Simulation summary

Within HISS, Ti4CuAg5 (Amm2) is found to have a magnetic moment of 0.52 μB/atom.
Within DFT-PBEsol, Ag3MnF7 (010) (Cm) (film thickness 10.6 Å) is found to have a magnetic moment of 0.27 μB/atom.
Within DFT-HSE06, Rb2Cu2Mn2TeS3 (C2) (remark: not the ground state) is found to have a magnetic moment of 1.00 μB/atom.
Gd2CuPtAl8Ge4 (C2/m) was studied in DFT-r2SCAN, where its magnetic moment equals 0.89 μB/atom.
The (010) surface of Sr2CeIrO6 (P21/c) (8.8 Å film) was studied in DFT-PBEsol, where its magnetic moment equals 0.10 μB/atom.
Within DFT-PBEsol, InZnVF6 (11-20) (P312) (film thickness 10.7 Å) is found to have a magnetic moment of 0.22 μB/atom.
La6Mn2InGaS14 (P3) was studied in TASK (remark: not the ground state), where its magnetic moment equals 0.42 μB/atom.
Within HISS, RhCo4Ga5 (P4/mmm) is found to have a magnetic moment of 0.44 μB/atom.
The (010) surface of La3Co2Ni4 (C2/m) (4.0 Å film) was studied in DFT-PBEsol, where its magnetic moment equals 0.27 μB/atom.
FeCoSn4 (100) (I422) (film thickness 6.3 Å) was studied in DFT-PBEsol, where its magnetic moment equals 0.29 μB/atom.
A (001) film of Ce2S3 (about 8 Å thick) was studied in DFT-PBEsol, where its magnetic moment equals 0.40 μB/atom.
Within DFT-PBEsol, a (101)-oriented film of CrAl4 (~12 Å thick ({215} of the parent tetragonal lattice), outermost Al replaced by Au) (remark: doubtful) is found to have a magnetic moment of 0.34 μB/atom.
Within r²SCAN+D3(BJ), Y2V2O7 (110) (C2/m) (film thickness 10.7 Å) is found to have a magnetic moment of 0.18 μB/atom.
Within rev-vdW-DF2, CrSb3Se8 (R-3m) is found to have a magnetic moment of 0.16 μB/atom.
Within MS-PBEl, Ba2SrFeSn2O9 (P3m1) is found to have a magnetic moment of 0.27 μB/atom.
Fe2PtNi (100) (I-4m2) (film thickness 5.5 Å) was studied in HSEsol, where its magnetic moment equals 2.01 μB/atom.
Within DFT-HSE06, CoPdNi2 (11-20) (R3m) (film thickness 5.1 Å) (remark: doubtful: the run may have ended in a false, metastable or unconverged electronic or spin state) is found to have a magnetic moment of 1.00 μB/atom.
The (100) surface of ScCoH3 (Cmcm) (3.4 Å film) was studied in DFT-PBEsol, where its magnetic moment equals 0.20 μB/atom.
FePt2Au (11-20) (R-3m) (film thickness 5.5 Å) was studied in r²SCAN+rVV10, where its magnetic moment equals 1.00 μB/atom.
UAl4 (100) (Imma) (film thickness 6.5 Å) was studied in DFT-PBEsol (remark: not the ground state), where its magnetic moment equals 0.52 μB/atom.
Rb2NaMnF6 (100) (I4/mmm) (film thickness 11.7 Å) was studied in DFT-r2SCAN, where its magnetic moment equals 0.40 μB/atom.
FeCo2Pt (100) (I-4m2) (film thickness 7.2 Å) was studied in DFT-r2SCAN, where its magnetic moment equals 1.84 μB/atom.
Within mBEEF, MnFe3Co (110) (Imm2) (film thickness 7.9 Å) is found to have a magnetic moment of 2.52 μB/atom.
TiV2Mn (100) (Immm) (film thickness 5.8 Å) was studied in DFT-PBEsol, where its magnetic moment equals 0.60 μB/atom.
Within DFT-r2SCAN, Co3Ag2Al (100) (C2/m) (film thickness 4.1 Å) is found to have a magnetic moment of 0.93 μB/atom.
Within DFT-PBEsol, Ti2Cu3Al (010) (Cmmm) (film thickness 19.0 Å) is found to have a magnetic moment of 0.19 μB/atom.
A (111)-oriented film of Mn3Sb (≈9-Å-thick layer) was studied in PBEsol+SOC, where its magnetic moment equals 1.66 μB/atom.
Within DFT-r2SCAN, Fe4Pt5 (110) (I4/mmm) (film thickness 22.7 Å) is found to have a magnetic moment of 1.67 μB/atom.
An atomically thin sheet of DySBr (Pmmn) (1L) was studied in HSE06+D3(BJ), where its magnetic moment equals 1.67 μB/atom.
BaCuCrTe3 (010) (P21/m) (film thickness 6.3 Å) was studied in HISS, where its magnetic moment equals 0.50 μB/atom.
MnVCrWO8 (Cmm2) was studied in DFT-HSE06, where its magnetic moment equals 0.67 μB/atom.
GdRhSi (110) (Pnma) (film thickness 7.3 Å) was studied in DFT-HSE06, where its magnetic moment equals 2.57 μB/atom.